Relaxed structures from a DFT study of these cases:
- interstitial P in CoAl (Pm-3m)
- a neutral Al vacancy in CoAl (Pm-3m)
- P trapped at a vacancy of Al in CoAl (Pm-3m)
- a neutral Co vacancy in CoAl (Pm-3m)
- P trapped at a vacancy of Co in CoAl (Pm-3m)
- P migration by the interstitial mechanism in CoAl (Pm-3m)

They can include metastable forms, forms that only their symmetry keeps from distorting, and reference structures, such as a clean host or a free molecule. Many lattices were held, and may come from another functional. Learned potentials proposed many of the starting structures, and made any amorphous part.

A supercell (54 Al, 54 Co and 1 P atoms), relaxed in r2SCAN:
109
Lattice="8.4637 0 8.4637 0 8.4637 8.4637 0 -8.4637 8.4637" pbc="T T T"
Co 0.006 -2.812 2.821
Co 0.137 0.053 2.819
Al 1.403 -1.462 4.282
Al 1.224 1.41 4.757
Co 5.622 0 5.628
Co 2.836 -0.047 5.689
Al 1.408 -4.224 7.023
Al 1.408 -1.419 7.083
Al 4.237 -1.414 7.063
Al 4.22 1.411 7.057
Al 1.407 4.24 7.082
Al 1.412 1.411 7.2
Co 2.825 5.62 8.45
Co 2.826 -2.799 8.45
Co 5.651 -2.796 8.461
Co 2.83 -0.003 8.493
Co 5.647 0.003 8.454
Co 2.829 2.824 8.493
Al 1.225 -7.053 9.349
Al 1.404 -4.179 9.823
Al 4.277 -4.153 9.829
Al 1.402 7 9.822
Al 1.408 -1.398 9.882
Al 4.244 -1.382 9.88
Al 7.075 -1.389 9.88
Al 1.402 1.411 9.902
Al 4.242 1.411 9.88
Al 7.062 1.411 9.857
Al 1.407 4.219 9.882
Al 4.244 4.203 9.881
P 2.059 -7.053 11.286
Co 0.137 -5.695 11.283
Co 5.617 -5.614 11.285
Co 2.923 -5.259 11.284
Co 0.006 -2.83 11.284
Co 5.667 -2.778 11.285
Co 2.834 -2.734 11.284
Co 2.823 0.017 11.285
Co 5.674 0.018 11.285
Co 2.823 2.804 11.285
Co 5.674 2.803 11.284
Co 2.834 5.556 11.284
Co 5.666 5.6 11.284
Co 2.923 8.08 11.283
Al 4.188 -7.053 12.677
Al 1.402 -4.179 12.746
Al 4.277 -4.152 12.74
Al 7.048 -4.219 12.683
Al 1.407 -1.398 12.687
Al 4.244 -1.382 12.688
Al 7.075 -1.388 12.689
Al 1.402 1.41 12.668
Al 4.242 1.41 12.689
Al 7.062 1.41 12.712
Al 1.407 4.219 12.687
Al 4.244 4.204 12.688
Al 7.075 4.21 12.689
Al 4.277 6.974 12.74
Co 5.622 -5.642 14.091
Co 2.825 -2.799 14.118
Co 5.651 -2.796 14.108
Co 8.45 -2.826 14.111
Co 2.829 -0.003 14.076
Co 5.648 0.003 14.115
Co 2.83 2.824 14.076
Co 5.648 2.818 14.114
Co 2.826 5.62 14.118
Co 5.651 5.617 14.107
Co 8.45 5.647 14.111
Co 2.835 -5.594 14.152
Co 8.398 -0.068 14.216
Co 8.397 2.889 14.216
Al 1.412 1.41 15.37
Al 7.029 -7.053 15.473
Al 4.237 -4.228 15.527
Al 7.024 -4.217 15.478
Al 1.407 -1.419 15.486
Al 4.237 -1.414 15.506
Al 4.22 1.411 15.512
Al 4.238 4.236 15.506
Al 7.024 7.039 15.477
Al 7.024 -1.425 15.555
Al 7.029 1.411 15.56
Al 7.024 4.246 15.555
Co 8.398 -5.574 16.817
Co 8.398 8.395 16.817
Co 5.648 -5.646 16.918
Co 5.651 -2.847 16.925
Co 8.451 -2.817 16.921
Co 2.835 -0.047 16.88
Co 5.622 0 16.941
Co 5.622 2.821 16.942
Co 2.836 2.869 16.88
Co 8.45 5.637 16.921
Co 8.44 -0.007 16.967
Co 8.44 2.828 16.967
Al 7.075 -4.254 18.344
Al 4.277 -1.491 18.292
Al 7.048 -1.423 18.349
Al 7.047 4.244 18.35
Al 4.187 1.411 18.356
Al 7.022 1.41 18.362
Co 5.617 -0.028 19.748
Co 8.443 -0.003 19.749
Co 8.443 2.824 19.748
Al 7.047 -1.423 21.147
Al 7.023 1.411 21.135
Co 8.44 -0.007 22.53
Co 8.44 2.828 22.53

A supercell (54 Al, 54 Co and 1 P atoms), relaxed in r2SCAN:
109
Lattice="8.4637 0 8.4637 0 8.4637 8.4637 0 -8.4637 8.4637" pbc="T T T"
Al 1.432 -1.399 4.212
Al 1.429 1.451 4.246
Co 0.037 -2.824 5.64
Co 0.028 0.01 5.633
Co 2.82 0.02 5.63
Co 5.612 0.01 5.633
Co 2.82 2.846 5.758
Al 1.432 -4.251 7.064
Al 1.432 -1.413 7.051
Al 4.209 -1.413 7.05
Al 1.417 1.418 7.068
Al 4.223 1.418 7.067
Al 1.393 4.238 7.087
Co 0.028 -2.832 8.474
Co 2.82 -2.834 8.483
Co 5.612 -2.832 8.474
Co 0.029 -0.004 8.46
Co 2.821 0.001 8.466
Co 5.611 -0.004 8.46
Co 2.82 2.828 8.491
Co 5.642 2.825 8.468
Co 2.82 5.634 8.457
Al 1.053 -7.258 9.673
Al 1.388 7.01 9.846
Al 1.429 -4.217 9.917
Al 4.211 -4.218 9.918
Al 1.417 -1.396 9.883
Al 4.223 -1.397 9.883
Al 7.032 -1.419 9.871
Al 1.421 1.415 9.879
Al 4.22 1.416 9.88
Al 6.984 1.412 9.876
Al 1.407 4.228 9.877
Al 4.233 4.228 9.877
P 2.819 -6.359 10.551
Co 0.009 -5.636 11.293
Co 5.633 -5.635 11.294
Co 5.673 -2.794 11.282
Co 2.82 -2.71 11.312
Co 2.82 0.026 11.292
Co 5.642 0.004 11.289
Co 8.439 -0.025 11.298
Co 0.014 2.824 11.288
Co 2.82 2.823 11.286
Co 5.626 2.824 11.288
Co 0.007 5.641 11.282
Co 2.82 5.636 11.274
Co 5.633 5.641 11.282
Co 2.821 -5.019 11.917
Al 4.211 -7.012 12.709
Al 7.103 -4.23 12.697
Al 1.393 -1.377 12.701
Al 4.247 -1.377 12.702
Al 7.075 -1.407 12.698
Al 1.408 1.413 12.691
Al 4.233 1.412 12.691
Al 7.056 1.416 12.69
Al 1.423 4.229 12.692
Al 4.217 4.229 12.692
Al 7.002 4.233 12.697
Al 4.208 7.066 12.676
Al 1.155 -4.081 12.845
Al 4.486 -4.08 12.846
Co 5.671 -5.646 14.134
Co 2.82 -2.842 14.086
Co 2.82 -0.008 14.098
Co 5.67 -0.006 14.099
Co 0.006 2.817 14.104
Co 2.82 2.811 14.098
Co 5.634 2.817 14.104
Co 8.433 2.818 14.134
Co 2.82 5.638 14.101
Co 5.603 5.639 14.103
Co 5.724 -2.766 14.162
Co 8.381 5.697 14.162
Al 7.032 -7.056 15.508
Al 7.075 -4.23 15.52
Al 1.409 -1.43 15.497
Al 4.231 -1.429 15.498
Al 7.136 -1.424 15.503
Al 1.389 1.382 15.473
Al 4.251 1.382 15.473
Al 7.072 1.408 15.508
Al 4.208 4.213 15.528
Al 7.029 4.234 15.519
Al 6.968 7.039 15.503
Al 4.247 -4.226 15.55
Co 5.748 -0.095 16.831
Co 8.356 8.368 16.83
Co 8.439 -5.63 16.902
Co 5.67 -2.829 16.921
Co 2.819 -0.041 16.885
Co 2.819 2.68 16.926
Co 5.664 2.834 16.902
Co 8.462 2.825 16.932
Co 8.434 5.635 16.921
Al 4.585 1.207 18.138
Al 7.056 -4.238 18.344
Al 4.252 -1.453 18.31
Al 7.072 -1.419 18.336
Al 7.119 1.412 18.34
Al 7.048 4.226 18.344
Co 2.82 0.008 19.601
Co 8.431 -2.794 19.745
Co 5.665 -0.024 19.762
Co 8.462 0.004 19.753
Al 7.029 -1.408 21.162
Al 7.048 1.416 21.154
Co 8.434 -0.007 22.563

A supercell (54 Al, 54 Co and 1 P atoms), relaxed in r2SCAN:
109
Lattice="8.4637 0 8.4637 0 8.4637 8.4637 0 -8.4637 8.4637" pbc="T T T"
Co 0.036 0.043 2.717
Al 1.406 -1.412 4.24
Al 1.43 1.411 4.347
Co -0.001 0.01 5.643
Co 2.847 -0.015 5.67
Al 1.429 -4.167 7.011
Al 1.412 -1.391 7.055
Al 4.229 -1.431 7.059
Al 1.422 1.41 7.071
Al 4.245 1.41 7.069
Al 1.412 4.212 7.055
Co 5.63 -0.042 8.447
Co 2.724 -5.679 8.499
Co 2.822 -2.815 8.466
Co 0.004 0.019 8.468
Co 2.825 -0.003 8.464
Co 0.004 2.801 8.468
Co 2.825 2.823 8.464
Co 2.821 5.636 8.466
P 0.473 -7.058 8.956
Al 1.44 -4.162 9.902
Al 4.241 -4.23 9.87
Al 7.01 -1.475 9.892
Al 1.412 -1.392 9.876
Al 4.224 -1.415 9.873
Al 1.409 1.41 9.873
Al 4.197 1.41 9.861
Al 6.83 1.412 9.902
Al 1.411 4.213 9.875
Al 4.223 4.236 9.873
Al 1.439 6.984 9.902
Al 1.959 -7.049 10.414
Co 0.035 -5.682 11.184
Co 5.67 -5.628 11.312
Co 0.002 -2.815 11.286
Co 2.837 -2.791 11.301
Co 5.644 -2.817 11.295
Co 0 -0.003 11.289
Co 2.817 0.004 11.283
Co 5.618 -0.013 11.292
Co 0 2.823 11.289
Co 2.817 2.817 11.282
Co 5.617 2.834 11.293
Co 0.002 5.637 11.286
Co 2.836 5.612 11.3
Co 5.644 5.638 11.294
Co 2.958 -5.477 11.423
Co 2.956 8.301 11.422
Al 4.264 -7.053 12.728
Al 1.405 -4.23 12.704
Al 7.06 -4.211 12.694
Al 1.41 -1.416 12.689
Al 4.23 -1.398 12.695
Al 7.07 -1.38 12.675
Al 1.397 1.41 12.665
Al 4.226 1.41 12.692
Al 7.067 1.41 12.674
Al 1.409 4.236 12.688
Al 4.229 4.219 12.695
Al 7.069 4.201 12.674
Al 4.292 -4.18 12.756
Al 4.29 7.001 12.754
Co 2.848 -5.628 14.134
Co 5.66 -5.638 14.123
Co 8.447 -5.601 14.096
Co 2.831 -2.818 14.108
Co 5.64 -2.768 14.104
Co 8.461 -2.781 14.086
Co 2.825 -0.011 14.085
Co 5.638 0.013 14.102
Co 2.826 2.833 14.084
Co 5.638 2.808 14.102
Co 8.463 2.81 14.107
Co 2.83 5.639 14.108
Co 5.639 5.588 14.103
Co 8.461 5.602 14.086
Co 5.659 8.459 14.123
Al 1.435 1.412 15.308
Al 7.081 -7.054 15.547
Al 4.23 -4.212 15.524
Al 6.993 -4.136 15.457
Al 1.429 -1.476 15.474
Al 4.211 -1.38 15.534
Al 7.052 -1.374 15.516
Al 4.21 1.41 15.531
Al 7.053 1.41 15.518
Al 4.211 4.202 15.533
Al 7.052 4.195 15.516
Al 6.99 6.955 15.455
Co 8.381 -5.264 16.842
Co 8.378 8.08 16.838
Co 5.63 -5.601 16.911
Co 5.622 -2.781 16.925
Co 8.454 -2.734 16.918
Co 5.643 0.01 16.927
Co 5.644 2.811 16.926
Co 5.622 5.602 16.925
Co 8.453 5.554 16.918
Co 2.72 0.04 16.963
Al 4.24 -1.412 18.334
Al 7.055 -1.391 18.34
Al 7.072 1.41 18.349
Al 7.055 4.212 18.34
Al 7.01 -4.168 18.355
Al 4.352 1.411 18.357
Co 5.67 -0.015 19.775
Al 7.059 -1.431 21.157
Al 7.069 1.41 21.174
Co 8.447 -0.042 22.559

A supercell (53 Al, 54 Co and 1 P atoms), relaxed in r2SCAN:
108
Lattice="8.4637 0 8.4637 0 8.4637 8.4637 0 -8.4637 8.4637" pbc="T T T"
Co 0 -0.001 0.003
Co 0 -2.819 2.821
Co 0.058 0.056 2.878
Co 2.766 0.056 2.878
Co 0.057 2.765 2.878
Al 1.412 -1.46 4.233
P 1.412 1.411 4.233
Co -0.001 -5.642 5.645
Co 0 -2.819 5.645
Co 2.823 -2.819 5.644
Co 5.641 -0.001 5.645
Co 0.058 0.057 5.587
Co 2.766 0.056 5.587
Co 0.057 2.765 5.587
Co 2.766 2.764 5.587
Co 0 5.64 5.645
Al 1.411 -1.405 7.049
Al 4.225 -1.403 7.046
Al 4.228 1.411 7.049
Al 1.412 4.226 7.049
Al 1.412 -4.231 7.055
Al 1.412 1.411 7.103
Co 0 -5.641 8.466
Co 2.823 -5.642 8.466
Co 0.001 -2.822 8.464
Co 2.822 -2.821 8.464
Co 5.644 -2.821 8.464
Co 0 -0.001 8.462
Co 2.824 -0.001 8.463
Co 5.643 -0.001 8.464
Co 0 2.822 8.463
Co 2.823 2.822 8.463
Co 5.644 2.821 8.464
Co 0.001 5.642 8.464
Co 2.822 5.642 8.465
Al 1.412 -7.053 9.826
Al 1.412 -4.237 9.88
Al 4.225 -4.24 9.883
Al 1.411 -1.412 9.874
Al 4.235 -1.413 9.873
Al 7.062 -1.403 9.883
Al 1.411 1.41 9.882
Al 4.234 1.41 9.874
Al 7.059 1.41 9.88
Al 1.412 4.233 9.874
Al 4.235 4.234 9.873
Al 1.412 7.058 9.88
Co 2.766 -5.699 11.342
Co 5.641 -5.642 11.284
Co 0 -2.824 11.284
Co 2.823 -2.824 11.285
Co 5.644 -2.822 11.285
Co -0.001 -0.002 11.285
Co 2.823 -0.002 11.284
Co 5.646 -0.001 11.284
Co -0.001 2.822 11.284
Co 2.824 2.822 11.285
Co 5.646 2.822 11.285
Co 2.823 5.645 11.285
Co 5.644 5.642 11.285
Al 4.282 -7.053 12.696
Al 1.412 -4.183 12.696
Al 4.228 -4.237 12.696
Al 7.053 -4.231 12.696
Al 1.411 -1.404 12.696
Al 4.234 -1.412 12.696
Al 7.059 -1.406 12.696
Al 1.412 1.41 12.696
Al 4.225 1.41 12.696
Al 7.005 1.41 12.697
Al 1.411 4.224 12.696
Al 4.234 4.233 12.696
Al 7.059 4.227 12.696
Al 4.228 7.058 12.696
Co 5.641 -5.642 14.108
Co 2.823 -2.824 14.108
Co 5.644 -2.821 14.107
Co -0.001 -0.002 14.108
Co 2.823 -0.002 14.108
Co 5.646 -0.001 14.108
Co 2.824 2.822 14.108
Co 5.646 2.822 14.108
Co 5.643 5.642 14.107
Al 7.053 -7.054 15.519
Al 4.224 -4.24 15.51
Al 7.052 -4.23 15.52
Al 1.411 -1.412 15.519
Al 4.235 -1.413 15.52
Al 7.062 -1.403 15.51
Al 1.411 1.41 15.511
Al 4.234 1.41 15.519
Al 7.059 1.41 15.513
Al 4.235 4.234 15.52
Al 7.062 4.223 15.51
Al 7.052 7.051 15.52
Co 5.643 -2.821 16.928
Co 2.824 -0.001 16.93
Co 5.643 -0.001 16.928
Co 5.644 2.821 16.928
Al 7.062 -4.24 18.347
Al 4.225 -1.403 18.347
Al 7.052 -1.413 18.336
Al 4.228 1.411 18.344
Al 7.053 1.41 18.337
Al 7.052 4.234 18.337
Co 5.641 -0.001 19.748
Al 7.053 -1.412 21.16
Al 7.061 1.41 21.16

A supercell (54 Al, 53 Co and 1 P atoms), relaxed in r2SCAN:
108
Lattice="8.4637 0 8.4637 0 8.4637 8.4637 0 -8.4637 8.4637" pbc="T T T"
Co 0.001 -2.82 2.822
Co 0.001 0 2.84
Co 2.82 0.001 2.821
Co 0.001 2.82 2.821
Al 1.41 -1.409 4.238
Al 1.41 1.41 4.238
Co 0.001 -2.82 5.643
Co 2.821 -2.821 5.643
Co 2.821 0 5.644
Co 0.001 2.821 5.644
Co 2.821 2.821 5.643
Co 0.001 0 5.658
Al 1.409 -4.226 7.055
Al 1.41 -1.409 7.056
Al 4.228 -1.408 7.056
Al 1.41 1.409 7.056
Al 4.228 1.409 7.056
Al 1.409 4.228 7.056
Co 0.001 -5.627 8.464
Co 2.82 -5.644 8.464
Co 0.001 -2.807 8.464
Co 2.822 -2.821 8.464
Co 5.644 -2.82 8.464
Co 0 0 8.464
Co 2.809 0 8.464
Co 5.638 0 8.464
Co 0.001 2.808 8.464
Co 2.822 2.822 8.464
Co 5.645 2.82 8.464
Co 0 5.638 8.463
Co 2.82 5.644 8.464
Al 1.444 -7.02 9.907
Al 1.409 -4.226 9.872
Al 4.232 -4.232 9.871
Al 1.41 -1.409 9.871
Al 4.228 -1.408 9.871
Al 7.017 -1.447 9.912
Al 1.41 1.409 9.871
Al 4.228 1.408 9.871
Al 7.02 1.447 9.91
Al 1.409 4.228 9.871
Al 4.232 4.232 9.871
Al 1.447 7.02 9.909
Co 2.832 -5.632 11.296
Co 0.001 -2.82 11.284
Co 2.821 -2.821 11.284
Co 5.632 -2.832 11.297
Co 0.001 0 11.27
Co 2.821 0 11.284
Co 5.644 0 11.286
Co 0.001 2.821 11.284
Co 2.821 2.821 11.284
Co 5.632 2.832 11.296
Co 2.832 5.632 11.296
Al 4.232 -7.055 12.695
Al 1.409 -4.232 12.695
Al 4.232 -4.232 12.695
Al 7.056 -4.232 12.695
Al 1.41 -1.409 12.689
Al 4.232 -1.408 12.695
Al 7.055 -1.409 12.702
Al 1.41 1.409 12.689
Al 4.232 1.409 12.696
Al 7.055 1.41 12.702
Al 1.409 4.232 12.695
Al 4.232 4.232 12.695
Al 7.056 4.232 12.695
Al 4.232 7.056 12.695
Co 5.632 -5.631 14.094
Co 0.001 -2.82 14.105
Co 2.833 -2.832 14.094
Co 5.643 -2.821 14.107
Co 0 0 14.09
Co 2.82 0.001 14.106
Co 5.644 0 14.107
Co 0.001 2.82 14.106
Co 2.832 2.832 14.095
Co 5.643 2.821 14.107
Co 5.632 5.632 14.094
Al 7.019 -7.016 15.481
Al 4.232 -4.232 15.52
Al 7.056 -4.226 15.519
Al 1.448 -1.445 15.482
Al 4.238 -1.409 15.519
Al 7.055 -1.409 15.52
Al 1.446 1.445 15.484
Al 4.238 1.409 15.519
Al 7.055 1.409 15.52
Al 4.232 4.232 15.52
Al 7.056 4.227 15.519
Al 7.016 7.016 15.478
Co 5.643 -2.821 16.927
Co 2.838 0.001 16.927
Co 5.657 0 16.927
Co 5.643 2.822 16.927
P 8.454 8.456 16.924
Al 7.056 -4.226 18.336
Al 4.238 -1.408 18.336
Al 7.055 -1.409 18.335
Al 4.238 1.409 18.336
Al 7.055 1.409 18.335
Al 7.056 4.227 18.335
Co 5.643 -2.821 19.748
Co 5.644 0 19.748
Co 5.643 2.821 19.748
Al 7.055 -1.409 21.153
Al 7.055 1.409 21.153
Co 5.644 0.001 22.569

A supercell (54 Al, 53 Co and 1 P atoms), relaxed in r2SCAN:
108
Lattice="8.4637 0 8.4637 0 8.4637 8.4637 0 -8.4637 8.4637" pbc="T T T"
Co 0.003 -2.827 2.83
Co 2.828 -0.002 2.83
Al 1.396 -1.395 4.227
Al 1.401 1.406 4.23
Co 0.003 -5.635 5.637
Co 0 -2.819 5.645
Co 2.819 -2.818 5.646
Co 0 0.001 5.65
Co 2.82 0 5.645
Co 0.002 2.821 5.643
Co 2.821 2.821 5.644
Co 0.001 5.638 5.638
Al 1.396 -4.236 7.069
Al 1.411 -1.41 7.054
Al 4.237 -1.396 7.068
Al 1.411 1.41 7.054
Al 4.234 1.406 7.063
Al 1.411 4.229 7.055
Co 2.827 -5.636 8.462
Co 0 -2.815 8.465
Co 2.82 -2.82 8.464
Co 5.636 -2.826 8.462
Co 0.001 0 8.464
Co 2.816 0.001 8.465
Co 5.752 0.07 8.534
Al 8.405 0.057 8.523
Co 0.002 2.814 8.463
Co 2.824 2.821 8.463
Co 5.685 2.779 8.518
Co 2.826 5.638 8.464
Co 0 5.657 8.464
Al 1.524 -7.004 9.924
Al 1.401 -4.234 9.87
Al 4.231 -4.23 9.874
Al 7.004 -1.523 9.925
Al 1.411 -1.41 9.873
Al 4.234 -1.401 9.87
Al 1.402 1.41 9.874
Al 4.18 1.409 9.875
Al 1.409 4.228 9.872
Al 4.232 4.233 9.874
Al 1.454 7.01 9.918
P 6.953 1.512 9.97
Co 5.684 0.053 11.244
Co 8.395 0.072 11.176
Co 8.411 2.78 11.244
Co 2.836 -5.625 11.303
Co 5.642 -5.641 11.286
Co 0.001 -2.823 11.285
Co 2.821 -2.82 11.285
Co 5.627 -2.834 11.303
Co 0.002 -0.002 11.278
Co 2.823 -0.001 11.285
Co 0.002 2.822 11.286
Co 2.822 2.824 11.288
Co 5.672 2.793 11.258
Co 2.83 5.634 11.298
Co 5.641 5.642 11.288
Al 4.231 -7.054 12.698
Al 1.403 -4.238 12.691
Al 4.228 -4.227 12.701
Al 7.054 -4.23 12.698
Al 1.41 -1.41 12.693
Al 4.239 -1.401 12.69
Al 7.059 -1.4 12.694
Al 1.409 1.408 12.691
Al 4.232 1.41 12.696
Al 7.056 1.41 12.748
Al 1.412 4.236 12.7
Al 4.234 4.23 12.694
Al 7.055 4.232 12.696
Al 4.229 7.052 12.7
Co 5.626 -5.625 14.093
Co 2.83 -2.829 14.098
Co 5.643 -2.819 14.108
Co 0.001 -0.001 14.119
Co 2.827 -0.001 14.102
Co 5.644 0 14.106
Co 2.83 2.834 14.098
Co 5.641 2.824 14.107
Co 5.63 5.634 14.098
Co 5.636 8.461 14.1
Al 7.004 -7.004 15.405
Al 4.238 -4.237 15.526
Al 7.058 -4.234 15.527
Al 1.445 -1.444 15.484
Al 4.236 -1.41 15.518
Al 7.055 -1.41 15.518
Al 4.237 1.408 15.519
Al 7.054 1.41 15.526
Al 1.454 1.454 15.474
Al 4.229 4.236 15.517
Al 7.056 4.227 15.519
Al 7.01 7.01 15.474
Co 5.644 -2.822 16.927
Co 2.808 0 16.927
Co 5.65 -0.001 16.927
Co 5.642 2.822 16.927
Co 8.391 -5.755 17
Al 7.054 -4.178 18.337
Al 4.237 -1.409 18.336
Al 7.054 -1.401 18.338
Al 4.249 1.409 18.337
Al 7.055 1.41 18.337
Al 7.056 4.215 18.336
Co 5.642 -0.002 19.749
Al 7.056 1.409 21.143
Al 7.057 -1.409 21.155
